DFT results

Compound	Symmetry	System	Functional	Result
FeCo2Rh	I-4m2	-	v2-sregTM	DOS within ~0.2 eV of EF 0.972 states/eV per atom; average band velocity magnitude at EF 2.924 10⁵ m/s; spin polarization P close to the Fermi level -41.33 %; largest local magnetic moment (spin contribution) 2.717 Bohr magnetons
TiCoCu	I4mm	+2.4% biaxial strain in the (001) plane, other dimensions held	r²SCAN-L	DOS within ~0.2 eV of EF 0.724 states/eV per atom; average band velocity magnitude at EF 2.281 10⁵ m/s; spin polarization P close to the Fermi level -43.14 %; largest local magnetic moment (spin contribution) 0.907 Bohr magnetons
WInO4	Cmmm	-	vdW-DF3-opt2	DOS within ~0.2 eV of EF 0.215 states/eV per atom
Sr2Pd2Al	Fdd2	-1% biaxial strain in the (001) plane	DFT (LDA)	DOS within ~0.2 eV of EF 0.546 states/eV per atom